First-principles data

formula & case & method & remark & result \\
\hline
F-terminated amorphous HfO2 (6.7 F nm⁻²) & reaction F* + SiMe3(NMe2) → NMe2* + SiMe3F (SiMe3(NMe2) = (dimethylamino)trimethylsilane), supercell area 1.19 nm², p_gas = 10 Pa & transition-state theory on HSE06-D3(BJ)//r²SCAN+rVV10 & r2SCAN+rVV10 missed its lab check on sticking probabilities; one patch of a glass that a learned potential made; the slab has a lower form & Arrhenius activation energy of the reaction from the adsorbed state at 250 °C 1.75 eV; log10 of the rate constant from the adsorbed state in s⁻¹ at 250 °C -4.0; log10 of the backward rate constant (s⁻¹) at 250 °C 5.3; log10 of the reaction probability at 250 °C -8.7 \\
pristine Ru(0001) & reaction Ru(tmm)(CO)3 → Ru(tmm)(CO)2* + CO* (Ru(tmm)(CO)3 = tricarbonyl(trimethylenemethane)ruthenium) at a full inhibitor layer of thiophene (bound by thiophene → C4H4S*; 2.5 per nm²), supercell area 1.57 nm², p_gas = 10 Pa & transition-state theory on r²SCAN+rVV10 & not checked against measurements; an unconfirmed saddle; with estimated vibrations & Arrhenius activation energy of the reaction from the adsorbed state at 250 °C 0.50 eV; log10 of the pre-exponential factor for the reaction from the adsorbed state in s⁻¹ at 250 °C 12.5; log10 of the rate constant from the adsorbed state in s⁻¹ at 250 °C 7.7; log10 of the backward rate constant (s⁻¹) at 250 °C -0.5; log10 of the site-normalised forward rate (s⁻¹) at 250 °C, reverse step neglected 1.5 \\
(101) surface of α-cristobalite SiO2 with 4.9 Si–H bonds per nm² & reaction Ru(tmm)(CO)3 → Ru(tmm)(CO)2* + CO (Ru(tmm)(CO)3 = tricarbonyl(trimethylenemethane)ruthenium), supercell area 1.63 nm², p_gas = 10 Pa & transition-state theory on ωB97M-V//r²SCAN+rVV10 & r2SCAN+rVV10 missed its lab check on sticking probabilities; a higher saddle may lie on the way & Arrhenius activation energy of the reaction from the adsorbed state at 250 °C 1.65 eV; log10 of the rate constant from the adsorbed state in s⁻¹ at 250 °C -2.1; log10 of the reaction probability at 250 °C -15.6 \\
clean TiN(100) & reaction MoO2Cl2 → MoO2Cl2* (between the inhibitors) at a full inhibitor layer of pivalic acid (bound by tBuCOOH → C5H9O2* + ½ H2; 3.9 per nm²), less one molecule per cell,, supercell area 1.78 nm², p_gas = 10 Pa & transition-state theory on rev-vdW-DF2//r²SCAN+rVV10 & not checked against measurements; from a constrained structure, not a true saddle; the adsorbed precursor is ionized, so this holds only at about one per cell; the top may be a constrained point on the way into the layer; with estimated vibrations & Arrhenius activation energy of the reaction from the adsorbed state at 400 °C 0.55 eV; log10 of the rate constant from the adsorbed state in s⁻¹ at 400 °C 6.8 \\
amorphous MoO3 slab with a surface OH density of 4.1 per nm², modeling the native oxide on molybdenum & reaction O-H* + Ru(dmbd)(CO)3 → O-Ru(CO)3(dmbd·H)* (Ru(dmbd)(CO)3 = tricarbonyl(2,3-dimethylbutadiene)ruthenium), supercell area 1.46 nm², p_gas = 10 Pa & transition-state theory on rev-vdW-DF2//r²SCAN+rVV10 & this method missed its lab check on sticking probabilities; a lower path may exist; a structure isn't fully relaxed; an electron probably moves on adsorption; one patch of a glass that a learned potential made; the path was followed in a higher electronic state & Arrhenius activation energy of the reaction from the adsorbed state at 250 °C 0.64 eV; log10 of the rate constant from the adsorbed state in s⁻¹ at 250 °C 7.3; log10 of the site-normalised forward rate (s⁻¹) at 250 °C, reverse step neglected -0.6 \\
AlN(0001), with NH2 on three in four of the top Al atoms and NH3 on the rest & reaction N-H* + MoOF4 → N-MoOF3* + HF, 1.00 nm² cell, gas at 10 Pa & transition-state theory on rev-vdW-DF2//r²SCAN+rVV10 & this method missed its lab check on sticking probabilities; an unconfirmed saddle; includes a surface proton's move; other bonds change too; the polar slab has an unscreened field; the saddle may be that of another motion; with estimated vibrations & Arrhenius activation energy of the reaction from the adsorbed state at 250 °C 0.71 eV; log10 of the rate constant from the adsorbed state in s⁻¹ at 250 °C 7.8 \\
pristine Co(0001) & reaction Ru(EtCp)2 → Ru(EtCp)* + EtCp* (Ru(EtCp)2 = bis(ethylcyclopentadienyl)ruthenium), supercell area 0.84 nm², p_gas = 10 Pa & transition-state theory on optB88-vdW//r²SCAN+rVV10 & r2SCAN+rVV10 missed its lab check on sticking probabilities; a higher saddle may lie on the way; a lower, reacted state exists; crowded by its periodic images & Arrhenius activation energy of the reaction from the adsorbed state at 250 °C 0.63 eV; log10 of the rate constant from the adsorbed state in s⁻¹ at 250 °C 6.4; log10 of the backward rate constant (s⁻¹) at 250 °C -2.7; log10 of the site-normalised forward rate (s⁻¹) at 250 °C, reverse step neglected 3.5 \\
Cu2O(100) with a bridging OH density of 5.6 nm⁻², as a model of the native oxide on Cu & reaction Ru(tmm)(CO)3 → Ru(tmm)(CO)2* + CO (Ru(tmm)(CO)3 = tricarbonyl(trimethylenemethane)ruthenium), supercell area 1.43 nm², p_gas = 10 Pa & transition-state theory on rev-vdW-DF2//r²SCAN+rVV10 & this method missed its lab check on sticking probabilities; the saddle may be that of another motion & Arrhenius activation energy of the reaction from the adsorbed state at 250 °C 1.46 eV; log10 of the rate constant from the adsorbed state in s⁻¹ at 250 °C -2.3; log10 of the backward rate constant (s⁻¹) at 250 °C 7.3; log10 of the reaction probability at 250 °C -14.9 \\
bare Pt(111) & reaction HfI4 → HfI3* + I*, 1.07 nm² cell, gas at 10 Pa & transition-state theory on r²SCAN+rVV10 & this method missed its lab check on sticking probabilities; its electronic state is in doubt & Arrhenius activation energy of the reaction from the adsorbed state at 250 °C 0.11 eV; log10 of the pre-exponential factor for the reaction from the adsorbed state in s⁻¹ at 250 °C 12.1; log10 of the rate constant from the adsorbed state in s⁻¹ at 250 °C 11.1; log10 of the backward rate constant (s⁻¹) at 250 °C 8.5; log10 of the site-normalised forward rate (s⁻¹) at 250 °C, reverse step neglected 3.9 \\
amorphous TiO2 with 4.1 OH per nm² & reaction O-H* + Ru(EtCp)2 → O-Ru(EtCp)* + EtCpH (Ru(EtCp)2 = bis(ethylcyclopentadienyl)ruthenium), 1.46 nm² cell, gas at 10 Pa & transition-state theory on HSE06-D3(BJ)//r²SCAN+rVV10 & r2SCAN+rVV10 missed its lab check on sticking probabilities; one patch of a glass that a learned potential made & Arrhenius activation energy of the reaction from the adsorbed state at 250 °C 1.80 eV; log10 of the rate constant from the adsorbed state in s⁻¹ at 250 °C -5.3; log10 of the backward rate constant (s⁻¹) at 250 °C 7.9; log10 of the reaction probability at 250 °C -12.3 \\
bare W(110) & reaction C7H5O* + H2O → benzaldehyde + OH* at a full inhibitor layer of benzaldehyde (bound by benzaldehyde → C7H5O* + ½ H2; 2.0 per nm²), 1.48 nm² cell, gas at 10 Pa & transition-state theory on optB88-vdW//r²SCAN+rVV10 & r2SCAN+rVV10 missed its lab check on layers' densities and losses; includes a rearrangement of the surface & Arrhenius activation energy of the reaction from the adsorbed state at 250 °C 0.26 eV; log10 of the rate constant from the adsorbed state in s⁻¹ at 250 °C 10.3 \\
amorphous Al2O3 surface bearing 7.2 OH groups per nm² & reaction [C4H10O3P]* + Ru(tmm)(CO)3 → [C4H10O3P]Ru(tmm)(CO)2* + CO (Ru(tmm)(CO)3 = tricarbonyl(trimethylenemethane)ruthenium) at a full inhibitor layer of butylphosphonic acid (bound by BuPO3H2 + OH* → PC4H10O3* + H2O; 5.4 per nm²), supercell area 1.11 nm², p_gas = 10 Pa & transition-state theory on optB88-vdW//r²SCAN+rVV10 & not checked against measurements; from a constrained structure, not a true saddle; one patch of a glass that a learned potential made; the reference layer relaxed to a lower form; the slab has a lower form; with estimated vibrations & Arrhenius activation energy of the reaction from the adsorbed state at 250 °C 3.80 eV; log10 of the rate constant from the adsorbed state in s⁻¹ at 250 °C -24.6; log10 of the reaction probability at 250 °C -36.1 \\
amorphous Si3N4 with 4.3×10¹⁴ cm⁻² NH2 and 4.3×10¹⁴ cm⁻² NH & reaction N-H* + MoO2Cl2 → N-MoO2Cl* + HCl at a full inhibitor layer of benzoic acid (bound by PhCOOH + NH2* → C7H5O2* + NH3; 4.3 per nm²), supercell area 1.16 nm², p_gas = 10 Pa & transition-state theory on HSE06-D3(BJ)//r²SCAN+rVV10 & not checked against measurements; an unconfirmed saddle; its edge-sharing tetrahedra may be unusually reactive; one patch of a glass that a learned potential made; the slab has a lower form; with estimated vibrations & Arrhenius activation energy of the reaction from the adsorbed state at 400 °C 2.38 eV; log10 of the rate constant from the adsorbed state in s⁻¹ at 400 °C -5.5; log10 of the reaction probability at 400 °C -19.2 \\
bare Cu(111) & reaction Ru(tmm)(CO)3 → Ru(tmm)(CO)2* + CO* (Ru(tmm)(CO)3 = tricarbonyl(trimethylenemethane)ruthenium) at a full inhibitor layer of 1-hexyne (bound by BuCCH → C6H9* + ½ H2; 6.1 per nm²), less one molecule per cell,, 1.48 nm² cell, gas at 10 Pa & transition-state theory on r²SCAN+rVV10 & not checked against measurements; from a constrained structure, not a true saddle; the inhibitors move aside, over an unknown barrier; the top may be a constrained point on the way into the layer; with estimated vibrations & Arrhenius activation energy of the reaction from the adsorbed state at 250 °C 1.63 eV; log10 of the pre-exponential factor for the reaction from the adsorbed state in s⁻¹ at 250 °C 12.1; log10 of the rate constant from the adsorbed state in s⁻¹ at 250 °C -3.6; log10 of the backward rate constant (s⁻¹) at 250 °C 0.4; log10 of the site-normalised forward rate (s⁻¹) at 250 °C, reverse step neglected -13.4 \\
hydroxylated (-111) surface of monoclinic ZrO2, with 4.5 bridging OH groups per nm² & reaction O-H* + Hf(NMe2)4 → O-Hf(NMe2)3* + HNMe2 (Hf(NMe2)4 = tetrakis(dimethylamido)hafnium) at a full inhibitor layer of butanethiol (bound by BuSH + OH* → C4H9S* + H2O; 3.0 per nm²), less one molecule per cell,, supercell area 1.33 nm², p_gas = 10 Pa & transition-state theory on rev-vdW-DF2//r²SCAN+rVV10 & not checked against measurements; an unconfirmed saddle; with estimated vibrations & Arrhenius activation energy of the reaction from the adsorbed state at 250 °C 0.74 eV; log10 of the rate constant from the adsorbed state in s⁻¹ at 250 °C 6.0; log10 of the backward rate constant (s⁻¹) at 250 °C 9.7; log10 of the reaction probability at 250 °C -9.6 \\
amorphous WO3 with 4.1 OH per nm² (a model of tungsten's native oxide), carrying the product of O-H* + Ru(EtCp)2 → O-Ru(EtCp)* + EtCpH & reaction Ru(EtCp)* + H2 → RuH(EtCp)* + H* (with that H on an atom that held the fragment), supercell area 1.46 nm², p_gas = 10 Pa & transition-state theory on HSE06-D3(BJ)//r²SCAN+rVV10 & not checked against measurements; its electronic state is in doubt; may be too low, as electrons probably enter the slab's coarsely sampled conduction band; one patch of a glass that a learned potential made & Arrhenius activation energy of the reaction from the adsorbed state at 250 °C 1.40 eV; log10 of the rate constant from the adsorbed state in s⁻¹ at 250 °C -0.4; log10 of the backward rate constant (s⁻¹) at 250 °C 7.3; log10 of the site-normalised forward rate (s⁻¹) at 250 °C, reverse step neglected -7.1 \\
OH-terminated disordered RuO2 layer on Ru(0001) at 3.8 OH/nm², modelling native ruthenium oxide & reaction Ru(tmm)(CO)3 → Ru(tmm)(CO)2* + CO (Ru(tmm)(CO)3 = tricarbonyl(trimethylenemethane)ruthenium) at a full inhibitor layer of (dimethylamino)trimethylsilane (bound by SiMe3(NMe2) + H* → SiC3H9* + C2H7N; 2.5 per nm²), less one molecule per cell,, supercell area 1.57 nm², p_gas = 10 Pa & transition-state theory on rev-vdW-DF2//r²SCAN+rVV10 & not checked against measurements; from a constrained structure, not a true saddle; its electronic state is in doubt; one patch of a glass that a learned potential made; the true top may be higher; with estimated vibrations & Arrhenius activation energy of the reaction from the adsorbed state at 250 °C 1.11 eV; log10 of the rate constant from the adsorbed state in s⁻¹ at 250 °C 2.4; log10 of the reaction probability at 250 °C -14.2 \\
GaN(0001) with θ(OH) = 0.75 and θ(H2O) = 0.25 per top-layer Ga atom & reaction OH* + aniline → NHPh* + H2O, supercell area 1.05 nm², p_gas = 10 Pa & transition-state theory on ωB97M-V//r²SCAN+rVV10 & r2SCAN+rVV10 missed its lab check on sticking probabilities; other bonds change too; the polar slab has an unscreened field; the slab has a lower form & Arrhenius activation energy of the reaction from the adsorbed state at 250 °C 1.16 eV; log10 of the rate constant from the adsorbed state in s⁻¹ at 250 °C -1.2; log10 of the backward rate constant (s⁻¹) at 250 °C 5.0; log10 of the reaction probability at 250 °C -12.7 \\
Si(100)-(2×1) with two H per dimer, one on each dimer atom & reaction Si-H* + HfCp(NMe2)3 → Si-Hf(C5H5)(NMe2)2* + HNMe2 (HfCp(NMe2)3 = (cyclopentadienyl)tris(dimethylamido)hafnium), supercell area 1.18 nm², p_gas = 10 Pa & transition-state theory on ωB97M-V//r²SCAN+rVV10 & r2SCAN+rVV10 missed its lab check on sticking probabilities & Arrhenius activation energy of the reaction from the adsorbed state at 250 °C 0.79 eV; log10 of the rate constant from the adsorbed state in s⁻¹ at 250 °C 5.2; log10 of the backward rate constant (s⁻¹) at 250 °C 9.1; log10 of the reaction probability at 250 °C -7.0 \\
wurtzite CoO(0001) with 5.7 bridging OH per nm² (a model of cobalt's native oxide) & reaction Ru(EtCp)2 → C14H17Ru* + H* (by C-H scission; Ru(EtCp)2 = bis(ethylcyclopentadienyl)ruthenium) at a full inhibitor layer of butanethiol (bound by BuSH + OH* → C4H9S* + H2O; 5.7 per nm²), 1.40 nm² cell, gas at 10 Pa & transition-state theory on rev-vdW-DF2//r²SCAN+rVV10 & not checked against measurements; from a constrained structure, not a true saddle; this method nearly closes the oxide's gap; with estimated vibrations & Arrhenius activation energy of the reaction from the adsorbed state at 250 °C 6.63 eV; log10 of the rate constant from the adsorbed state in s⁻¹ at 250 °C -50.7; log10 of the reaction probability at 250 °C -65.7 \\